First-principles data

When substitutional As on the S site (site 5 of 6) in trigonal Cd2Hg3ZnS6 (space group No. 156) (1-in-24 replacement) is calculated with PBEsol (remark: doubtful: the moment doesn't fit the electron count, so bands are partly filled on this k-mesh), the net spin moment of the cell is 0.556 μB and the largest spin moment on one atom is 0.150 μB. We ran r²SCAN on Pb substituting for Ba in Ba2ZnReO6 (space group Fm-3m) (1 in 8) and found that its net spin moment of the cell is 4 μB and its largest spin moment on one atom is 0.553 μB. When substitutional Co on the Hf site in OII-hafnium dioxide (12.5% Co substitution) is calculated with HLE17, the net spin moment of the cell is 4.989 μB and the largest spin moment on one atom is 2.924 μB. When substitutional Li on the In site in thortveitite-type indium digermanate (space group No. 12) (1-in-6 replacement) is calculated with r²SCAN, the net spin moment of the cell is 2 μB and the largest spin moment on one atom is 0.619 μB. We ran r²SCAN on substitutional Fe on the W site in monoclinic zinc tungsten oxide (space group No. 13) (1-in-4 replacement) and found that its net spin moment of the cell is 2 μB and its largest spin moment on one atom is 1.959 μB. We ran LDA on substitutional Zr on the Cd site in cubic cadmium(II) telluride (1-in-16 replacement) (remark: doubtful: the moment doesn't fit the electron count, so bands are partly filled on this k-mesh) and found that its net spin moment of the cell is 1.75 μB and its largest spin moment on one atom is 0.889 μB. When a neutral H interstitial defect in hexagonal cesium nickel tribromide (space group No. 194) (calculated in a cell of 30 atoms) is calculated with GAM, the net spin moment of the cell is 11 μB and the largest spin moment on one atom is 1.327 μB. When substitutional Ir on the Ca site in K2NiF4-type C2S (1-in-10 replacement) is calculated with LDA, the net spin moment of the cell is 1 μB and the largest spin moment on one atom is 0.762 μB. When a neutral I-site vacancy in triclinic AgGa2S3I (space group No. 1) (calculated in a cell of 35 atoms) is calculated with PBEsol+D3(BJ), the net spin moment of the cell is 0.998 μB and the largest spin moment on one atom is 0.301 μB. When substitutional Sn on the Ga site (4-fold site) in monoclinic Ga4VO8 (space group No. 12) (1-in-8 replacement) is calculated with r²SCAN-L, the net spin moment of the cell is 3 μB and the largest spin moment on one atom is 1.434 μB. When a neutral Cu vacancy in CrPt6Cu (space group Fm-3m) (32-atom cell) is calculated with PBEsol (remark: doubtful), the net spin moment of the cell is 8.52 μB. We ran r²SCAN on a neutral Ga-site vacancy (site 1 of 4) in rhombohedral InGa4NAs4 (space group No. 160) (calculated in a cell of 40 atoms) (remark: doubtful) and found that its net spin moment of the cell is 0.192 μB and its largest spin moment on one atom is 0.036 μB.